Calculated properties

ordered K0.5Li0.5CoCl3 [C2/c, #15] | r2SCAN+U+rVV10 | E_hull: 65 meV per atom | theoretical density: 2.59 g/cm³
Cs3MgZn2F9 [P-3m1, #164] | r2SCAN | first-neighbor distance r(Mg–F): 2.08 angstrom | first-neighbor distance r(Zn–F): 2.11 angstrom | first-neighbor distance r(Cs–F): 2.96 angstrom
CaInCr2O8 [I-4m2, #119] | r2SCAN+U | number of 2p electrons per oxygen atom in filled states: 4.8 | centroid of the occupied O 2p PDOS (E_VBM = 0): -4.01 eV
CeFeSi-type GdTiGe | r2SCAN | interband imaginary permittivity ε″ at 3 eV: 12 | interband imaginary permittivity ε″ at 5 eV: 8.7
SrIn2NpF8 [Pmmm, #47] | r2SCAN | site-projected magnetic moment of Np: 2.62 μ_B
Ba2SrWO6 [R-3] | HSE06 | calculated band-gap energy: 4.46 eV
La5CoGa [C2/c] | r2SCAN | spontaneous magnetization: 0.012 T | spin polarisation at the Fermi level: 2 %
BaLa2NbN4 [Cmcm, #63] | r2SCAN | elastic constant C44: 24.0 GPa | elastic constant C55: 55.1 GPa | elastic constant C66: 33.1 GPa
C13H15IO4 [P1, #1] | r2SCAN+rVV10 | E_hull: 235 meV per atom | cohesive energy (E_coh): 4.72 eV atom⁻¹ | theoretical density: 1.93 g/cm³ | energy of formation including the spin-orbit interaction: -0.228 eV atom⁻¹
ScFe2B2 [I4/mmm] | r2SCAN | maximum ρλ over the transport axes: 13.6 ×10⁻¹⁶ Ω m² | transport spin polarization Pt: 48 %
KTl3Sb2Se6 [C2/m, #12] | r2SCAN+rVV10 | E_hull: 24 meV per atom | cohesive energy (E_coh): 2.99 eV atom⁻¹ | theoretical density: 6.69 g/cm³ | energy of formation including the spin-orbit interaction: -0.478 eV atom⁻¹
Cs2B12I12 [R-3, #148] | r2SCAN+rVV10 shifted to the HSE06 gap | direct-transition absorption onset at α = 1 × 10⁴ cm⁻¹: 3.32 eV | calculated excess of the optical onset over the energy gap: 0.66 eV | direct-transition absorption onset at α = 10 × 10⁴ cm⁻¹: 5.54 eV | direct absorption coefficient at 589 nm: 0.00 per μm | ideal solar cell efficiency for a 0.5 μm thick absorber with direct absorption only: 2.2 %
C18H22MgO14 [P-1, #2] | r2SCAN+rVV10 | E_hull: 151 meV per atom | cohesive energy (E_coh): 4.91 eV atom⁻¹ | theoretical density: 1.69 g/cm³
TaFeIrPt [Pmmm, #47] | r2SCAN | Ta 5d partial density of states at the Fermi level per eV per Ta atom: 0.31 | Fe 3d partial density of states at the Fermi level per eV per Fe atom: 0.55 | Ir 5d partial density of states at the Fermi level per eV per Ir atom: 0.16 | Pt 5d partial density of states at the Fermi level per eV per Pt atom: 0.13
Pd8GaSi2 [C2/m, #12] | r2SCAN | interband imaginary permittivity ε″ at 0.5 eV: 71 | interband imaginary permittivity ε″ at 0.75 eV: 37 | interband imaginary permittivity ε″ at 1 eV: 21 | interband imaginary permittivity ε″ at 1.25 eV: 18 | interband imaginary permittivity ε″ at 1.5 eV: 17 | interband imaginary permittivity ε″ at 2 eV: 18
C16H14N4NiO6S4 [P-1, #2] | r2SCAN+rVV10 shifted to the HSE06 gap | calculated excess of the optical onset over the energy gap: 0.00 eV | direct-transition absorption onset at α = 10 × 10⁴ cm⁻¹: 2.66 eV | direct absorption coefficient at 589 nm: 0.00 per μm | ideal solar cell efficiency for a 0.5 μm thick absorber with direct absorption only: 13.7 %